Calculated properties

Q: What does r²SCAN+rVV10 give for AuSb (space group #51) (remark: relaxed again into space group Cmmm)?
A: The average energy of a set of vacancies is 0.93 eV.

Q: What does DFT-r2SCAN give for ScNiCu₂ (space group #166)?
A: The average energy of a set of vacancies is 1.26 eV.

Task: estimate the DFT-r2SCAN result for Ca2PdZn (space group P21/m).
Answer: average energy of a set of vacancies 1.05 eV

Task: estimate the DFT-r2SCAN result for PdCu2Zn5 (space group I4/mmm).
Answer: average energy of a set of vacancies 0.07 eV